Computed values

Formula  Symmetry  Functional  Colour CIELAB (L*)  Colour CIELAB (a*)  Colour CIELAB (b*)  Colour CIELAB (C*)
rhombohedral intermetallic Sc4Pt2ZnGa  R-3m, #166  r2SCAN  63  4  -4  6
orthorhombic intermetallic Sc2IrPtGa4  Amm2, #38  r2SCAN  77  5  4  7
orthorhombic intermetallic Ba3Zn2Ga9  Immm, #71  r2SCAN  83  1  0.00  1
orthorhombic intermetallic WMo2  Cmcm, #63  r2SCAN  80  2  -1  2
SrIrO3  C2/c  r2SCAN  63  1  3  3
monoclinic intermetallic CeCoAl  C2/m, #12  r2SCAN  76  -1  3  3
rhombohedral intermetallic CaMg2AgAu4  R-3m, #166  r2SCAN  89  -1  7  7
monoclinic scandium tantalum carbide (ScTa2C2)  C2/c, #15  r2SCAN  74  2  6  6
Nb14WSb  Cmmm  r2SCAN  80  2  4  4
monoclinic intermetallic Cs2InBi2  C2/m, #12  r2SCAN+rVV10  66  -1  -3  3
Pd4Pt5Cu  P4/mmm  r2SCAN  89  1  5  5
Sc3Au4Zn2In2  P-3m1  r2SCAN  78  5  -1  5
rhombohedral intermetallic Nb2V3Mo  R-3m, #166  r2SCAN  83  0.00  -1  1
orthorhombic ruthenium aluminum boride (Ru3Al2B2)  Cmmm, #65  r2SCAN  73  0.00  5  5
tetragonal intermetallic HfNiIrGa  I-4m2, #119  r2SCAN  81  -4  8  8
orthorhombic ytterbium gallium germanide (YbGa2Ge3)  Cmc21, #36  r2SCAN  75  0.00  -5  5